PET-OMAD-S (machine-learned potential) predicts that BaLa2Zn3 [P4/mmm, tetragonal] (remark: doubtful: it relaxed to a cell whose proportions differ from the given one's by over 8%; without LO-TO splitting) has a highest-frequency Γ mode without LO–TO splitting of 124 cm⁻¹.
MACE-MPA-0+D3(BJ) (machine-learned potential) predicts that Bi5SbS2Te7 [Cm, monoclinic] (remark: without LO-TO splitting) has a highest-frequency Γ mode without LO–TO splitting of 219 cm⁻¹.
PBEsol gives TaRuAu [I4mm] (remark: without LO-TO splitting) a highest-frequency Γ mode without LO–TO splitting of 211 cm⁻¹.
PET-MAD-S 1.6 (machine-learned potential) predicts that SrScCuSSe2 [Cmcm, orthorhombic] (remark: without LO-TO splitting) has a highest-frequency Γ mode without LO–TO splitting of 281 cm⁻¹.
PBEsol predicts that Ni2HfGe2 [I4/mmm, tetragonal] (remark: without LO-TO splitting) has a highest-frequency Γ mode without LO–TO splitting of 313 cm⁻¹.
PET-OMat-S (machine-learned potential) predicts that Ti2FeCoSb2 [R3m, rhombohedral] (remark: without LO-TO splitting) has a highest-frequency Γ mode without LO–TO splitting of 272 cm⁻¹.
PBEsol gives Co2PtNi2 [C2/m, monoclinic] (remark: without LO-TO splitting) a highest-frequency Γ mode without LO–TO splitting of 252 cm⁻¹.
PBEsol predicts that MgTl2SiSe4 [I-42m, tetragonal] (remark: without LO-TO splitting) has a highest-frequency Γ mode without LO–TO splitting of 404 cm⁻¹.
PET-OMat-S (machine-learned potential) gives Rh3CoGa4 [P4/mmm, tetragonal] (remark: without LO-TO splitting) a highest-frequency Γ mode without LO–TO splitting of 234 cm⁻¹.
PBEsol gives CrRh [P4/mmm, tetragonal] (remark: without LO-TO splitting) a highest-frequency Γ mode without LO–TO splitting of 199 cm⁻¹.
PET-OMAD-S (machine-learned potential) gives Mg2PtAl [P63/mmc, hexagonal] (remark: without LO-TO splitting) a highest-frequency Γ mode without LO–TO splitting of 333 cm⁻¹.
PET-MAD-S 1.6 (machine-learned potential) predicts that Rb2CdFCl3 [Immm, orthorhombic] (remark: without LO-TO splitting) has a highest-frequency Γ mode without LO–TO splitting of 388 cm⁻¹.